{"formula": "tantalum(III) nitride", "sg": "P-6m2", "case": "freestanding 3.05-nm-thick (10-10)-oriented thin film, 24 atomic planes, asymmetric terminations, upper face ending in Ta, 300 K, conduction in the [0001] direction, site-projected within atomic spheres", "xc": "r²SCAN", "percentage of ballistic conductance due to states more than 75% localized within 5 Å of the surface [%]": 75}